Calculated properties

Q: What does HSE06 give for interstitial H near the interface of SiO2 on relaxed Si0.5Ge0.5(001) (1.0 Å into the amorphous SiO2 from interface 2, bonded to 1 Ge + 1 Si at charge +1, bonded to 1 Si at charge -1) (remark: one site in one model; this method missed its lab check)?
A: The defect transition level (+1/-1) above E_V of Si0.5Ge0.5 is 0.58 eV, the trap level (+1/-1) below E_C of Si0.5Ge0.5 is 0.35 eV, the thermodynamic charge-state transition energy (+1/-1) measured from the valence band top of amorphous SiO2 is 4.84 eV and the CTL (+1/-1) depth below the a-SiO2 CBM is 2.63 eV.